Simulation summary

formula & system & functional & remark & result \\
\hline
gas-phase reaction SiCl3(OtBu) → SiCl3(OH) + Me2C=CH2 & - & r2SCAN-D4//PBE0-D3(BJ) & not checked against measurements & ΔH‡_298K for a single step 170.2 kJ mol⁻¹ \\
the gas-phase abstraction Rh(cod)Cp + H → Rh(cyclo[CH2CH2CHCHCH2CHCHCH])Cp + H2 & cod: 1,5-cyclooctadiene & ωB97M-V//ωB97X-D3(BJ) & this method missed its lab check on activation energies & activation enthalpy ΔH‡ at 298 K for the doublet pathway from isolated reactants 14.8 kJ mol⁻¹ \\
gas-phase reaction SiMe3(NHSiMe3) + H2O → SiMe2(NHSiMe3)(OH) + CH4 & - & CCSD(T)//PBE0-D3(BJ) & not checked against measurements; the barrier from the reactants' complex may be much higher & ΔH‡ (298 K), one step, relative to separated reactants 187.0 kJ mol⁻¹ \\
gas-phase reaction Al(N(CH3)2)2(MeCp) → AlH(N(CH3)2)2 + cyclo[C(CH2)CHCHCHCH] & - & r2SCAN+rVV10//PBE0-D3(BJ) & the same calculation in ωB97M-V missed its lab check on main-group barriers; a bond opens before this saddle, over an unknown barrier & activation enthalpy ΔH‡ at 298 K, one step 190.6 kJ mol⁻¹ \\
gas-phase reaction Zr(OMe)4 + H2O → Zr(OH)(OMe)3 + MeOH & - & CCSD(T)//PBE0-D3(BJ) & not checked against measurements; the saddle lies below the separated products; the reactants first form a complex; the barrier from the reactants' complex may be much higher & ΔH‡ (298 K), one step, relative to separated reactants -6.2 kJ mol⁻¹ \\
gas-phase oxidative-addition pathway from PtCl2(CO)2 + HCl to PtHCl3(CO)2 & - & CCSD(T)//ωB97X-D3(BJ) & the same calculation in ωB97M-V missed its lab check on activation energies; its basis overbinds saddles with such heavy atoms, so the barrier is probably too low & ΔH‡ (298 K, singlet path, vs. separated reactants) 202.3 kJ mol⁻¹ \\
gas-phase reaction NiBr2 + SiH4 → NiHBr + SiH3Br & - & r2SCAN-D4//PBE0-D3(BJ) & not checked against measurements; the saddle lies below the separated products; oxidative addition wasn't searched & ΔH‡ (298 K), one step, relative to separated reactants 51.5 kJ mol⁻¹ \\
gas-phase ligand exchange Pt(MeCp)(CH3)3 + AlI3 → Pt(MeCp)(CH3)2I + Al(CH3)I2 & - & ωB97M-V//ωB97X-D3(BJ) & not checked against measurements & ΔH‡ (298 K, singlet path, vs. separated reactants) 44.5 kJ mol⁻¹ \\
gas-phase reaction BHF2 → BF + HF & - & r2SCAN-D4//PBE0-D3(BJ) & the same calculation in ωB97M-V missed its lab check on main-group barriers & activation enthalpy ΔH‡ at 298 K, one step 411.3 kJ mol⁻¹ \\
gas-phase conversion of Ni(CH2CHCH2)2 to Ni(CH2CHCH2)(CH3O) via protonolysis by CH3OH with release of CH3CHCH2 & - & PW6B95-D3(BJ)//ωB97X-D3(BJ) & the same calculation in ωB97M-V missed its lab check on activation energies; the saddle lies below the separated products; part of the path wasn't followed, so the barrier may be higher & ΔH‡ (298 K, singlet path, vs. separated reactants) 52.0 kJ mol⁻¹ \\
gas-phase reaction ZrEt(NMe2)3 → ZrH(NMe2)3 + C2H4 & - & CCSD(T)//PBE0-D3(BJ) & not checked against measurements & ΔH‡_298K for a single step 135.8 kJ mol⁻¹ \\
gas-phase reaction Si(CH3)3(NHSi(CH3)3) + SiH(NH2)3 → SiH(CH3)3 + Si(CH3)3(NHSi(NH2)3) & second reactant: a molecular model of a hydride on nitride; surface modeled: silicon nitride & ωB97M-V//ωB97X-D3(BJ) & not checked against measurements & ΔH‡ (298 K, singlet path, vs. separated reactants) 128.0 kJ mol⁻¹ \\
the gas-phase reaction Si3H8 → SiH3SiSiH3 + H2 & - & RPBE//PBE0-D3(BJ) & the same calculation in ωB97M-V missed its lab check on main-group barriers; the saddle lies below the separated products & activation enthalpy ΔH‡ at 298 K, one step 179.8 kJ mol⁻¹ \\
the gas-phase reaction ZnH(OtBu) → Zn + tBuOH & - & PBE0-D3(BJ) & not checked against measurements & ΔH‡_298K for a single step 255.2 kJ mol⁻¹; Δ‡S (one step, 298 K, 1 bar) 17 J/(mol K) \\
the gas-phase abstraction Ir(MeCp)(chd) + NH2 → Ir(cyclo[C(CH2)CHCHCHCH])(chd) + NH3 & chd: 1,3-cyclohexadiene & PBE0-D3(BJ)//ωB97X-D3(BJ) & the same calculation in ωB97M-V missed its lab check on activation energies & activation enthalpy ΔH‡ at 298 K for the doublet pathway from isolated reactants 9.2 kJ mol⁻¹ \\
the gas-phase reaction Ru(dmpd)2 + NH3 → Ru(dmpd)(NH2) + Hdmpd & dmpd: 2,4-dimethylpentadienyl & PBE0-D3(BJ) & not checked against measurements; the saddle lies below the separated products; the barrier from the reactants' complex may be much higher & ΔH‡ (298 K), one step, relative to separated reactants 62.5 kJ mol⁻¹; single-step activation entropy from isolated reactants at T = 298 K, p = 1 bar -156 J/(mol K) \\
gas-phase oxidative-addition pathway from IrCl(CO)2 + NH3 to IrH(NH2)Cl(CO)2 & - & ωB97M-V//ωB97X-D3(BJ) & this method missed its lab check on activation energies & ΔH‡ (298 K, singlet path, vs. separated reactants) 11.6 kJ mol⁻¹ \\
the gas-phase addition WO2Cl2 + H2 → W(OH)2Cl2 & - & ωB97M-V//ωB97X-D3(BJ) & not checked against measurements; strong spin-orbit coupling is left out & ΔH‡ (298 K, singlet path, vs. separated reactants) 249.4 kJ mol⁻¹ \\
the gas-phase reaction CH2CHI → C2H2 + HI & - & ωB97M-V//PBE0-D3(BJ) & this method missed its lab check on main-group barriers; spin-contaminated & activation enthalpy ΔH‡ at 298 K, one step 264.3 kJ mol⁻¹ \\
gas-phase reaction Si(NEtMe)4 + H2O → Si(NEtMe)3(OH) + HNEtMe & - & r2SCAN-D4//PBE0-D3(BJ) & not checked against measurements; the barrier from the reactants' complex may be much higher & ΔH‡ (298 K), one step, relative to separated reactants 96.0 kJ mol⁻¹ \\
the gas-phase ligand exchange RhCl3 + Zn(C2H5)2 → Rh(C2H5)Cl2 + Zn(C2H5)Cl & - & PW6B95-D3(BJ)//ωB97X-D3(BJ) & not checked against measurements; a ground state's spin is unsure & ΔH‡ (298 K, singlet path, vs. separated reactants) -32.0 kJ mol⁻¹ \\
gas-phase reaction Ru(C2H5)Cp(CO) + Si(OOH)(OSiH3)3 → RuH(OOSi(OSiH3)3)(C2H5)Cp(CO) & second reactant: a molecular model of a hydroperoxide; surface modeled: silica & ωB97M-V//ωB97X-D3(BJ) & not checked against measurements & ΔH‡ (298 K, singlet path, vs. separated reactants) 54.4 kJ mol⁻¹ \\
the gas-phase protolysis BCl3 + HN(CH3)2 → BCl2N(CH3)2 + HCl & - & r2SCAN-D4//ωB97X-D3(BJ) & the same calculation in ωB97M-V missed its lab check on activation energies & ΔH‡ (298 K, singlet path, vs. separated reactants) -18.0 kJ mol⁻¹ \\
the gas-phase reaction MgMe2 + H2O → MgMe(OH) + CH4 & - & ωB97M-V//PBE0-D3(BJ) & not checked against measurements; the reactants first form a complex; the barrier from the reactants' complex may be much higher & ΔH‡ (298 K), one step, relative to separated reactants -31.1 kJ mol⁻¹; one-step Gibbs free energy barrier at 298 K and 1 bar relative to the separated reactants 6 kJ mol⁻¹; one-step Gibbs free energy barrier at 500 K and 1 bar relative to the separated reactants 31 kJ mol⁻¹; one-step Gibbs free energy barrier at 700 K and 1 bar relative to the separated reactants 56 kJ mol⁻¹ \\